formula & space group & functional & result \\
\hline
HoOCl & P4/nmm & DFT (r2SCAN) & rms displacement along one axis at 0 K (Ho) 0.031 Å; rms displacement along one axis at 0 K (O) 0.052 Å; rms displacement along one axis at 0 K (Cl) 0.057 Å \\
zirconium disulfide (ZrS2) & Fd-3m & DFT (r2SCAN) & rms displacement along one axis at 0 K (Zr) 0.042 Å; rms displacement along one axis at 0 K (S) 0.051 Å \\
Ho6Zn23 & Fm-3m & DFT (r2SCAN) & rms displacement along one axis at 0 K (Ho) 0.034 Å; rms displacement along one axis at 0 K (Zn) 0.046 Å \\
apatite-type Sr5V3O12Br & - & DFT (r2SCAN) & rms displacement along one axis at 0 K (Sr) 0.043 Å; rms displacement along one axis at 0 K (V) 0.040 Å; rms displacement along one axis at 0 K (O) 0.066 Å; rms displacement along one axis at 0 K (Br) 0.048 Å \\
kermesite (antimony oxysulfide) & - & r2SCAN+rVV10 & rms displacement along one axis at 0 K (Sb) 0.041 Å; rms displacement along one axis at 0 K (O) 0.062 Å; rms displacement along one axis at 0 K (S) 0.056 Å \\
LuAlO3 & Pnma & DFT (r2SCAN) & rms displacement along one axis at 0 K (Lu) 0.029 Å; rms displacement along one axis at 0 K (Al) 0.041 Å; rms displacement along one axis at 0 K (O) 0.050 Å \\
SrTa4O11 & P6322 & DFT (r2SCAN) & rms displacement along one axis at 0 K (Sr) 0.038 Å; rms displacement along one axis at 0 K (Ta) 0.028 Å; rms displacement along one axis at 0 K (O) 0.055 Å \\
WOI3 & P42/mnm & r2SCAN+U+rVV10 & rms displacement along one axis at 0 K (W) 0.032 Å; rms displacement along one axis at 0 K (O) 0.056 Å; rms displacement along one axis at 0 K (I) 0.043 Å \\
YAg3Te3 & R-3 & r2SCAN+rVV10 & rms displacement along one axis at 0 K (Ag) 0.053 Å; rms displacement along one axis at 0 K (Y) 0.046 Å; rms displacement along one axis at 0 K (Te) 0.041 Å \\
D022 vanadium trialuminide & I4/mmm & DFT (r2SCAN) & rms displacement along one axis at 0 K (V) 0.037 Å; rms displacement along one axis at 0 K (Al) 0.048 Å \\
Al2(CN2)3 & R-3c & DFT (r2SCAN) & rms displacement along one axis at 0 K (Al) 0.046 Å; rms displacement along one axis at 0 K (C) 0.054 Å; rms displacement along one axis at 0 K (N) 0.057 Å \\
KScSeS & R3m & DFT (r2SCAN) & rms displacement along one axis at 0 K (K) 0.060 Å; rms displacement along one axis at 0 K (Sc) 0.048 Å; rms displacement along one axis at 0 K (Se) 0.042 Å; rms displacement along one axis at 0 K (S) 0.052 Å \\